When AgSe [Cccm, No. 66] is calculated with PET-OMAD-S (machine-learned potential), the relative total energy (C2/c phase taken as zero) is 41.54 meV per atom.

When alpha-quartz SiO2 [P3221] is calculated with DFT-r2SCAN (remark: doubtful: it includes the strain energy of another functional's geometry), the relative total energy (C2/c phase taken as zero) is -1.82 meV per atom.

We ran DFT-PBE on cubic NiAs2 (remark: doubtful: it includes the strain energy of another functional's geometry) and found that its relative total energy (C2/c phase taken as zero) is -88.64 meV per atom.

When SbO2 [P4_2/mnm, No. 136] is calculated with DFT-PBEsol (remark: doubtful), the relative total energy (C2/c phase taken as zero) is 206.2 meV per atom.

When paraelectric LiNbO3 [R-3c] is calculated with DFT-PBEsol, the relative total energy (C2/c phase taken as zero) is -15.16 meV per atom.

When YMn2O4 [R-3m, No. 166] is calculated with PBE+U (remark: doubtful: it includes the strain energy of another functional's geometry), the relative total energy (C2/c phase taken as zero) is 47.20 meV per atom.

When alpha-cristobalite GeO2 is calculated with DFT-PBE, the relative total energy (C2/c phase taken as zero) is -47.75 meV per atom.

We ran DFT-r2SCAN on Nb2O5 [P21/m] (remark: doubtful: it includes the strain energy of another functional's geometry) and found that its relative total energy (C2/c phase taken as zero) is 53.88 meV per atom.

When Ta2O5 [Pbam, No. 55] is calculated with SevenNet-0 (machine-learned potential), the relative total energy (C2/c phase taken as zero) is 52.94 meV per atom.

When ferroelectric LiTaO3 [R3c, No. 161] (space group Cc before optimization) is calculated with DFT-PBE, the relative total energy (C2/c phase taken as zero) is -44.53 meV per atom.

When Hf2N2O [P2_1/m, No. 11] is calculated with DFT-r2SCAN, the relative total energy (C2/c phase taken as zero) is 38.84 meV per atom.

When NaSi [Fm-3m, No. 225] is calculated with PET-MAD-S 1.6 (machine-learned potential), the relative total energy (C2/c phase taken as zero) is 1032 meV per atom.

When rutile SnO2 [P42/mnm] is calculated with DFT-PBE, the relative total energy (C2/c phase taken as zero) is -258.4 meV per atom.